Calculated properties

Within MACE-MPA-0 (machine-learned potential), Cl1 I3 O8 Rb4 (Imm2, #44) is found to have an atomic volume of 23.1 Å³ per atom. Al2 Cr1 Fe1 Mg2 O8 (Imm2, #44) was studied in PET-OMat-S (machine-learned potential) (remark: not the ground state), where its atomic volume equals 10.3 Å³ per atom. Within r²SCAN, Sc4InAl (Amm2) is found to have an atomic volume of 22.2 Å³ per atom. LiSbO2 (P21/m) was studied in SOGGA, where its atomic volume equals 14.1 Å³ per atom. Within PET-OMat-S+D3(BJ) (machine-learned potential), Au1 Br1 Ga1 I3 (P1, #1) is found to have an atomic volume of 36.2 Å³ per atom. K4 Ni1 O4 (C2/m, #12) was studied in HSE, where its atomic volume equals 18.0 Å³ per atom. Within r²SCAN, Sb3 Sc2 Te1 Y2 (Cmmm, #65) is found to have an atomic volume of 27.9 Å³ per atom. Within vdW-DF3-opt1, Cd2 Cu1 In1 S4 (I-42m, #121) is found to have an atomic volume of 22.9 Å³ per atom.